Computed values

| compound | space group | case | functional | ΔE$_f$ [eV atom⁻¹] | experimental value |
|---|---|---|---|---|---|
| CsAu | Fm-3m | - | r2SCAN | -0.30 | - |
| CmPS | Pnma, #62 | - | r²SCAN+rVV10 | -1.71 | - |
| Cr2 K1 Se4 Tl1 | P2/m, #10 | - | r2SCAN | -0.93 | - |
| Al1 Ni1 Zr1 | P$\bar{6}$2m, #189 | - | r2SCAN | -0.68 | - |
| Hf1 Ni6 Zr1 | P6$_3$/mmc, #194 | - | PBEsol | -0.52 | - |
| SrIF | P4/nmm | - | PBE0 | -3.04 | - |
| Na2Mn3Cl8 | C2/m | - | r2SCAN | -1.72 | - |
| Cl5 Fe1 W1 | C2/m, #12 | - | r²SCAN+U+rVV10 | -1.12 | - |
| Li3 Ni1 O4 | P4$_1$2$_1$2, #92 | - | r²SCAN+U | -1.48 | - |
| Ni2FeAl | Fm-3m | - | r2SCAN | -0.35 | - |
| VI$_3$ (vanadium triiodide) | P6$_3$/mcm, #193 | - | r²SCAN+U+rVV10 | -0.55 | VI3 (BiI3 type, R-3): formation enthalpy = -67 kcal/mol (298 K) |
| alpha-lithium gallate | R$\bar{3}$m, #166 | - | PBE0 | -2.07 | - |
| Cu1 Gd1 Mg8 | C2/m, #12 | - | r2SCAN | -0.03 | - |
| K$_2$TeI$_6$ (potassium hexaiodotellurate) | Fm$\bar{3}$m, #225 | - | r²SCAN+rVV10 | -0.82 | - |
| CsMnVO4 | P1 | - | r²SCAN+U | -2.29 | - |
| Cl1 Sc1 Se2 Sn1 | Pnma, #62 | nonmagnetic calculation | PBE | -1.30 | - |
| RbOH·3H2O | P1 | - | r²SCAN+rVV10 | -1.20 | - |
| (C$_4$H$_4$N$_2$)(I$_2$) | P$\bar{1}$, #2 | - | r²SCAN+rVV10 | 0.09 | - |
| Cu2 F10 Ni2 Pd1 | P2$_1$/c, #14 | - | r²SCAN+U | -1.93 | - |
| Li$_2$HfF$_6$ (lithium hexafluorohafnate) | P$\bar{3}$1m, #162 | - | HSE06 | -3.60 | - |
| CdRh2O4 | Fd-3m | - | r2SCAN | -1.06 | - |
| As1 I2 La2 | P$\bar{3}$m1, #164 | - | r²SCAN+D4 | -1.82 | - |
| Ta3N4 | P21/m | - | PBE | -1.11 | - |
| KGeBr3 | P21/m | - | r2SCAN | -1.17 | - |
| C3 Ir1 N3 Sr3 | P6$_3$/m, #176 | - | r2SCAN | -0.77 | - |
| Br2 H6 N2 Ni1 | Cm, #8 | - | r²SCAN+rVV10 | -0.52 | - |
| ErRu2Ge2 | I4/mmm | - | PBE | -0.61 | - |
| LiReO$_4$ (lithium perrhenate) | R3m, #160 | - | PBE | -1.90 | LiReO4 (phase not stated): formation enthalpy = -1060.4 kJ/mol (298.15 K) |
| CoVO(AsO4) | C2/c | - | HSE06 | -1.84 | - |
| Ag1 F1 O2 Ti1 | I2$_1$2$_1$2$_1$, #24 | - | HSE06+D3 | -2.31 | - |
| B2 Cr2 Ni1 | Immm, #71 | nonmagnetic calculation | r2SCAN | -0.29 | - |
| Re3 Si4 Ta2 | P2$_1$/c, #14 | - | r2SCAN | -0.28 | - |